Simulation summary

With r2SCAN+rVV10, we obtain for a C atom (bonded to H and 2 C, and to Ir of the surface; C-C 1.44 to 1.48 Å, C-surface Ir 2.21 Å) of intact adsorbed (1,3-cyclohexadiene)(methylcyclopentadienyl)iridium on clean (111) surface of iridium (θ = 0.98 nm⁻²) (remark: partly dissociated, with a bond stretched by over 18%) a d(C–H) of 1.09 Å and a z coordinate relative to the highest non-hydrogen atom of the slab without adsorbate of 2.1 Å.

With LAK on r2SCAN geometries, we obtain for an O atom (bonded to 1 Ga and 2 Zn at 1.80 to 1.94 Å) in amorphous In-Ga-Zn-O (In:Ga:Zn = 1:3:6) (no defects, quench #7) (remark: such values missed their lab check; a learned potential made the glass) a ¹⁷O C_Q of 4.68 MHz.

With ωB97M-V//r2SCAN+rVV10, we obtain for the reaction SiH2(g) + CH3* → CH2(SiH3)* (insertion in a surface bond) at a surface Si atom on otherwise H-covered 3C-SiC(001)-2×1 (a neighbouring Si bears H, 1.52 nm² cell) (remark: not checked against measurements; a structure isn't fully relaxed) a precursor-state adsorption energy before reaction (negative = bound) of -0.30 eV and a ΔE$_{rxn}$ from the separated reactants to the product of -2.56 eV.

With PBEsol at r2SCAN's lattice, we obtain for a silver-for-cadmium substitution complexed with a phosphorus-for-tellurium substitution ($\mathrm{Ag_{Cd}}$–$\mathrm{P_{Te}}$) in zinc blende cadmium telluride (charge +2, Cs symmetry, local vibrational mode: the 3rd highest of 4) (remark: the structure may be metastable in r2SCAN) a harmonic vibrational frequency (64-site supercell, single k-point) of 245 cm⁻¹.

With r2SCAN meta-GGA, we obtain for a free-standing 0.76 nm thick (111) film of CoSi (P213) (12 atomic layers, unlike faces with the top one Co-terminated and cut 0.71 Å above the next Si layer, with 3 O atoms/nm² adsorbed in an ordered layer on the top face, 300 K, current along [1-21]) (remark: not checked against measurements; magnetic here, unlike the bulk, perhaps spuriously; functionals differ widely on its moments; very sensitive to the Fermi level) a ballistic conductance normalised to width of 0.936 G₀/nm, a ballistic conductance per unit area of 0.0956 ×10¹⁵ S/m², a per-area ballistic conductance ratio (G/A)/(G/A)_bulk of 1.44, a conductivity relative to bulk at the same constant relaxation time of 1.69, a relative contribution of the majority spin channel to the total ballistic conductance of 98 % and a G$_{bal}$/G$_{bal}$,clean along the same crystal direction of 0.528.

With rev-vdW-DF2, we obtain for an ordered monolayer of the alcohol C10H5F17O (R-OH → RO* + H*, R = 1H,1H,2H,2H-perfluorodecyl, H* on a surface anion) on bare wurtzite ZnO(10-10) (1.99 molecules per nm², 1 per cell) (remark: this kind of calculation missed its lab check; such tilts were far too large) a chain tilt with respect to the substrate normal of 62 deg.

Calculations on the reaction Ru(dmbd)(CO)3* → Ru(dmbd)(CO)2* + CO* on Al-terminated RuAl(100) precovered with 1.2 dmbd per nm² (1.61 nm² cell, dmbd: 2,3-dimethylbutadiene) with optB88-vdW//rev-vdW-DF2 (remark: the same calculation in rev-vdW-DF2 missed its lab check on clean surfaces' barriers; the barrier may be far too high, as the path may not begin at the reactant's lowest pose; the saddle has no imaginary mode on a rigid slab; it binds differently on the clean surface) yield a ΔE$_{TS}$ relative to the clean surface (gas-phase reference for both) of 0.11 eV.

With RPBE on rescaled rev-vdW-DF2 geometries, we obtain for Sc in place of one Si atom 4.6 Å below the Si-terminated NiSi2(111) surface (remark: the same calculation in rev-vdW-DF2 missed its lab check on pure metals) a Sc_Si defect formation energy with chemical potentials from solid Sc and solid Si of -0.49 eV.

With r2SCAN meta-GGA, we obtain for Ga on Al's site next to a vacancy of N in wurtzite AlN (P63mc) (net spin 0 μB at charge -1 and 1 μB at charge -2, in a metastable form at charge -1) (remark: a lower electronic state was found; such barriers missed their lab check, and real ones can be far lower) a classical activation energy for electron capture at charge -1, from the CC diagram of 0.06 eV and a non-radiative electron-capture barrier by Marcus theory, starting from charge state -1 of 0.06 eV.

With HSE06 ΔSCF on r2SCAN geometries, we obtain for a lanthanum-for-strontium substitution complexed with a missing titanium atom ($\mathrm{La_{Sr}}$–$\mathrm{v_{Ti}}$) in tetragonal strontium titanate (charge -3, atom: Sr with 12 O at 2.52 to 3.05 Å, 3.2 Å from the defect) (remark: such values missed their lab check, which had only other elements) a change in strontium 3d binding energy from its perfect-crystal value of 0.07 eV.

With r2SCAN+rVV10//rev-vdW-DF2, we obtain for the reaction H2* → 2 H* on Al-terminated Al3Ta(110) precovered with 3.6 N(CH3)2 per nm² (lateral cell area: 1.4 nm²) (remark: the same calculation in rev-vdW-DF2 missed its lab check on clean surfaces' barriers; the saddle is mainly another motion than the bond's breaking) an E$_{TS}$ − E$_{IS}$, with the adsorbed reactant as initial state of 0.89 eV, a reverse reaction barrier with respect to separately adsorbed products of 1.61 eV and an E$_{TS}$ − E(gas-phase reactant) of 0.82 eV.

Calculations on HF$_{2}$⁻-mediated Mo–O bond scission in the MoO$_{3}$ model cluster MoO$_{2}$(OH)-OMoO$_{2}$OH in water (extra explicit waters: 3, etchant: 1 M, path: new group binds to the metal first) with ωB97M-V/SMD//B3LYP-D4 (remark: this method missed its lab check; includes the metal's uptake of water; the metal may hold too few waters; forms with a further bridge, which can be much lower, were left out) yield an electronic energy ΔE of the prereaction complex referenced to the free reactants of -97.6 kJ mol⁻¹, an electronic energy of intermediate I1 (bond retained, non-aqua ligand newly attached to the metal) measured from the separated-reactant limit of -120.4 kJ mol⁻¹ and an electronic energy of the third saddle point (Mo-O breaking) relative to the separated-reactant limit of -102.6 kJ mol⁻¹.

Calculations on the reaction HCN* → CH* + N* on Al/Cu-terminated θ-CuAl2(101) with optB88-vdW//rev-vdW-DF2 (remark: not checked against measurements; the surface itself rearranges) yield a reaction energy E$_{rxn}$, non-interacting separate adsorbates of -0.65 eV.

Calculations on the reaction Al(CH3)(Cp)* → Al(CH3)* + (Cp)* on Al-terminated Ni2Al3(10-11) with RPBE//rev-vdW-DF2 (remark: this method puts whole depositions too far uphill) yield a reaction energy E$_{rxn}$, non-interacting separate adsorbates of -1.14 eV.

Calculations on a gallium-for-indium substitution complexed with a silicon-for-indium substitution ($\mathrm{Ga_{In}}$–$\mathrm{Si_{In}}$) in bixbyite indium oxide (charge +1, C1 symmetry, local vibrational mode: the 2nd highest of 4 found about its light atoms, mainly a stretch of O-Si) with HSE06 at r2SCAN's lattice (remark: its lab check passed, but had no case like this) yield a harmonic frequency of 770 cm⁻¹.

With rev-vdW-DF2, we obtain for an ordered monolayer of the amine C12H27N (R-NH2 → RNH2*, R = dodecyl) on theta-TaN(0001) terminated by Ta (5.38 molecules/nm², 2 per cell) (remark: not checked against measurements; the uncoated surface has a lower, rebuilt form) an energy of reaction per attached molecule starting from the unfunctionalised substrate and the gas (negative if downhill) of -1.94 eV and an area-normalized reaction energy with respect to the uncoated substrate and the vapor (negative values favorable) of -10.4 eV/nm².

Calculations on a Si dangling bond (backed by three Si, a centre of the Pb family) with added Cl near the interface of Si2N2O on Si(001) (0.9 Å into the Si from interface 1) with HISS (remark: one site in one model; the site was built around H, so may be tight; a lower structure may be missing; not checked against measurements) yield an E(products) − E(reactants) for passivation by atom exchange with molecular Cl$_{2}$, with ε$_{F}$ at silicon midgap of -1.54 eV and a reaction energy for passivation by HCl with release of 1/2 H$_{2}$ (E$_{F}$ at Si mid-gap, negative = exothermic) of -0.52 eV.

With r2SCAN on HSE06 geometries, we obtain for a silver-for-hafnium substitution ($\mathrm{Ag_{Hf}}$) in monoclinic hafnium oxide (P2$_{1}$/c) (charge 0, spin 1/2, about C1 symmetry, nucleus: O with 2 Hf at 2.07 to 2.10 Å and 1 O at 2.36 Å, with the most spin) (remark: in a test radical the isotropic part was over 25% off the all-electron value) a ¹⁷O Fermi contact term of -88.2 MHz and a uniaxial hyperfine constant b of the oxygen-17 nucleus (A∥ = a + 2b) of -111 MHz.

With DD-RSH-CAM, we obtain for a niobium-for-zinc substitution ($\mathrm{Nb_{Zn}}$) in ordered Mg$_{0.5}$Zn$_{0.5}$Se (P-4m2) (atomically ordered alloy) (remark: less sure for a partly filled d or f shell) an ε(3+/2+) − E$_{v}$ of 0.34 eV, an E$_{c}$ − ε(3+/2+) of 3.42 eV, an ε(2+/+) − E$_{v}$ of 0.93 eV, an E$_{c}$ − ε(2+/+) of 2.82 eV, an ε(+/0) − E$_{v}$ of 2.85 eV and an E$_{c}$ − ε(+/0) of 0.91 eV.

Calculations on 2D NbOClBr of NbOI$_{2}$ type with alternating Cl–Br bridge order and metal pairing across Cl (relaxed from a polar initial structure) with DFT (PBEsol) (remark: the same calculation in r2SCAN+rVV10 missed its lab check) yield a polar displacement of the metal atoms along the metal–oxygen chains of 0.107 Å.

Calculations on Ag_Al at the Σ5 (310)[001] STGB of CsCl-type RhAl (solute concentration at the boundary of 1 atom/0.84 nm²) with DFT (PBEsol) (remark: not checked against measurements) yield a solute segregation energy to the energetically preferred site from a substitutional site in bulk RhAl (negative if bound) of -0.53 eV.

Calculations on zinc incorporated at one Sc lattice site 4.8 Å beneath the ScSi(010) surface (Sc-terminated) (c < a < b setting) with rev-vdW-DF2 yield a Δz of Zn from the topmost clean-surface atoms (positive outward) of -4.57 Å, a deviation of the zinc atom from the regular lattice position of 0.25 Å, a Zn–Si NN distance of 2.55 Å, an atoms-in-molecules (AIM) charge of zinc of 0.17 e and a largest atomic displacement in the host lattice of 0.06 Å.

With G0W0@ωB97X-D3(BJ)//ωB97X-D3(BJ), we obtain for gaseous BH3(NHMe2) (name: (dimethylamine)trihydridoboron) an E$_{B}$ of occupied level 1 (numbered from the HOMO, degenerate levels grouped) of 10.6 eV, an E$_{B}$ of occupied level 2 (numbered from the HOMO, degenerate levels grouped) of 12.1 eV, an E$_{B}$ of occupied level 3 (numbered from the HOMO, degenerate levels grouped) of 14.3 eV, an E$_{B}$ of occupied level 4 (numbered from the HOMO, degenerate levels grouped) of 15.1 eV, an E$_{B}$ of occupied level 5 (numbered from the HOMO, degenerate levels grouped) of 15.2 eV and an E$_{B}$ of occupied level 6 (numbered from the HOMO, degenerate levels grouped) of 16.5 eV.

With HSE06 hybrid DFT, we obtain for a V_O–H complex near the m-HfO$_{2}$(001)/a-SiO$_{2}$ interface (interface 1, 0.7 Å deep in the monoclinic HfO$_{2}$) (remark: one site in one model) a total spin magnetization in charge state +1 of 0.00 Bohr magnetons, a H–Hf bond length, the shortest bond of the H atom, in charge state +1 of 1.940 Å and an intrinsic atomic orbital (IAO) partial charge of H in charge state +1 of -0.32 e.